## RuAl in Pm-3m, step along [1-11] on the (110) surface, unreconstructed, one layer high, from the vicinal (4 3 -1) surface with terraces 8.5 Å wide, for the Ru atom with 8 neighbours within 3.09 Å
PBEsol results
outward displacement from the bulk position normal to the vicinal surface: -0.19 Å
average relative bond-length change Δd/d_bulk: -2.7 %
centre of the occupied d band (ε_d − E_F): -1.86 eV

## W(110) with a terrace I coverage of 0.9 nm⁻², etch step *WI3 + *I → WI4(g) (the W is an adatom, and takes I from the terrace), 1.13 nm² slab cell
r2SCAN+rVV10 results
remark: not checked against measurements; the initial surface has a lower form
ΔE_reaction (product adsorbed, most stable form found): 0.35 eV

## clean TiN (100) facet, HfCl4 adsorbed on a full inhibitor layer of 3-hexyne (bound by hexyne → C6H9* + ½ H2; 2.8 per nm²), less one molecule per cell,, in-plane cell area 1.78 nm²
optB88-vdW//r2SCAN+rVV10 results
remark: not checked against measurements; its electronic state is in doubt
energy of molecular adsorption, with negative values meaning bound: -1.84 eV

## HCl-treated amorphous Al2O3 (bare before treatment, 0.9 HCl/nm² adsorbed), 1.11 nm² slab cell
r2SCAN+rVV10 results
remark: a rebuilt layer, which a real surface needn't reach; one patch of a glass that a learned potential made
q_Al from Bader analysis before modification, averaged over surface Al that will bond to 1 added Cl: 2.56 e
Q_Bader (mean, after modification) of surface Al bonded to 1 added Cl: 2.56 e
mean d(Al–O) of intact back bonds, pre-modification, surface Al receiving 1 added Cl: 1.725 Å
mean Al–O back-bond length after modification, intact back bonds of surface Al bonded to 1 added Cl: 1.772 Å